r²SCAN run on LaRh3Si2 in P6/mmm (remark: the lattice has imaginary phonons at 295 K in one or more functionals) finished: lattice constant a = 5.6231 Å, c-axis length = 3.6374 Å
harmonic transition-state theory on optB88-vdW//rev-vdW-DF2 run on reaction Mo(N(CH3)2)4* → Mo(CH3NCH2)(N(CH3)2)3* + H* on Mo/N-terminated β-Mo2N(001) (remark: the same calculation in rev-vdW-DF2 missed its lab check on barriers) finished: 200 °C forward rate constant, log10(k/s⁻¹) = 6.8, 300 °C forward rate constant, log10(k/s⁻¹) = 7.8, 400 °C forward rate constant, log10(k/s⁻¹) = 8.5, log10 k_b (s⁻¹ per site, unit coverages) at 300 °C = 2.3, log10 of the reactive sticking probability at 300 °C = 0.0
PBE0-D3(BJ) run on the gas-phase reaction Be(NEt2)2 → Be(NHEt)(NEt2) + C2H4 (remark: not checked against measurements) finished: enthalpy of reaction at 298 K = 90.6 kJ/mol, reaction entropy at 298 K and 1 bar = 159 J/(mol K)
r²SCAN run on Cu2Al3 in P-3m1, interstitial Al (remark: not checked against measurements) finished: activation volume of migration along the c axis = 0.0 Å³, harmonic TST attempt frequency (Vineyard) for hops along c = 9.1 THz, magnitude of the imaginary frequency at the saddle point along c = 2.2 THz
rev-vdW-DF2//r2SCAN+rVV10 run on Ti(OiPr)4 adsorbed on bare bixbyite In2O3(111), coverage 0.56 per nm², intact (remark: not checked against measurements) finished: ΔE_ads (negative means binding) = -2.41 eV
PBE0-D3(BJ)//ωB97X-D3(BJ) run on Rh(OAc)⁻ + OAc channel of dissociative attachment to Rh(OAc)2 in the gas phase (remark: not checked against measurements; a ground state's spin is unsure) finished: thermochemical threshold E_th(0 K) = 2.94 eV
GGA-PBEsol run on rutile TiO2 supercell (8 formula units) with 2 In substituting for Ti and 2 Cl for O, lowest arrangement found, stress-free, space group Imma, the ideal rutile cell's axes a ≤ b, single domain at 0 K and fixed strain (remark: the same calculation in r2SCAN+rVV10 missed its lab check; undoped rutile TiO2 comes out much too soft) finished: mean static relative permittivity = 153, static k-value in the a direction = 212, static dielectric constant along b = 212, c-axis static dielectric constant = 36.2
ωB97X-D3(BJ) run on the gas-phase ligand exchange Ga(CH3)3 + SiH3N(CH3)2 → Ga(N(CH3)2)(CH3)2 + SiH3CH3 finished: entropy of reaction at 298 K and 1 bar = -23.8 J/(mol K), ZPE contribution to the enthalpy of reaction = 2.4 kJ/mol